According to r2SCAN+rVV10, a single Zr atom adsorbed at an A-type, square-microfaceted step of Rh(111) (remark: the slab's magnetism may be an artefact) has an energy change for attachment to the step from the lower terrace, relative to the terrace site of -1.085 eV. At the RPBE level, a single Mn atom adsorbed at an A-type, square-microfaceted step of Ni(111) shows an energy change for attachment to the step from the lower terrace, relative to the terrace site of -0.729 eV. According to DFT-PBEsol, a single Ir adatom at a B step (with a triangular microfacet) of Os(0001) has an energy change for attachment to the step from the lower terrace, relative to the terrace site of -0.843 eV. According to DFT-PBEsol, a single Mg atom adsorbed at a close-packed step of Pt(100) has an energy change for attachment to the step from the lower terrace, relative to the terrace site of -0.326 eV. According to DFT-PBEsol, a single Ta atom adsorbed at an A-type, square-microfaceted step of Au(111) (remark: the adatom is metastable, as it's lower once it enters or rearranges the surface) has an energy change for attachment to the step from the lower terrace, relative to the terrace site of -1.626 eV. According to RPBE, a single Co atom adsorbed at a close-packed step of Nb(110) (remark: functionals disagree on its spin; the slab's magnetism may be an artefact) has an energy change for attachment to the step from the lower terrace, relative to the terrace site of -0.528 eV. According to r2SCAN+rVV10, a single Ni atom adsorbed at an A-type, square-microfaceted step of Pd(111) (remark: the slab's magnetism may be an artefact) has an energy change for attachment to the step from the lower terrace, relative to the terrace site of -0.855 eV. At the DFT-PBEsol level, a single Al atom adsorbed at a close-packed step of V(110) shows an energy change for attachment to the step from the lower terrace, relative to the terrace site of -0.954 eV.